Calculated properties

r²SCAN gives MnFe2Co4Ge (space group I4/mmm) a maximum local magnetic moment of 3.33 μ_B, a net magnetization of 1.90 T, an abs((N_↑ − N_↓)/(N_↑ + N_↓)) at E_F of 100 % and an energy of the lowest non-ferromagnetic order relative to the ferromagnetic state of 179 meV per magnetic atom. r²SCAN gives Ra3Ga3N5 (space group C2/c) a mean atomic volume of 18.5 Å³/atom. r²SCAN gives PrThCo4 (space group Pmmm) a crystal density of 8.89 g/cm³, an energy relative to competing phases of 31 meV atom⁻¹ and a density of states at the Fermi energy of 0.65 per eV per atom. GGA-PBEsol predicts that half-Heusler MgPdSb (110) has a surface energy σ of 0.99 J/m².